RPBE-D3//r2SCAN+rVV10 gives InMe3 adsorbed on hydroxylated bixbyite In2O3(111), with 3.4 bridging OH per nm² (adsorbed without dissociation, 0.56/nm²) (remark: not checked against measurements; at best metastable, as a reacted form is lower in r2SCAN+rVV10) an adsorption energy, defined as E(adsorbate/surface) − E(surface) − E(free adsorbate) of -1.05 eV. HISS gives N_O in low-density a-InGaZnO4 (4.75 g/cm³) (n-type limit (EF at the CBM), ½N2 and ½O2 reservoirs, O site with pre-defect bonds Ga–O 1.84 and 2.02 Å, In–O 2.25 Å, Zn–O 2.35 Å) (remark: a learned potential made the glass; not checked against measurements, and a related check on crystals missed; a single hole may be bound too weakly; one site in one model) a formation energy in charge state 0 of 4.74 eV. ωB97M-V//ωB97X-D3(BJ) gives the gas-phase release of a singly charged hydrogen cation from TaH2F⁺ to form TaHF (remark: not checked against measurements; a ground state's spin is unsure) a dissociation energy D_0 of 8.92 eV. ωB97X-D3(BJ) gives the metathesis reaction GeCl4 + Zn(C2H5)2 → GeCl3CH2CH3 + Zn(C2H5)Cl in the gas phase a r(Ge–C) for the bond formed in the first product of 1.93 Å, a Mayer bond index for the Ge-C bond formed in the first product of 1.04, a Hirshfeld charge of Ge in the first product of 0.42 e, a new Zn–Cl bond length in the second product of 2.11 Å, a Mayer's bond order for the new zinc-chlorine bond in the second-listed product of 1.02 and a net charge on Zn in the second product from Hirshfeld population analysis of 0.50 e.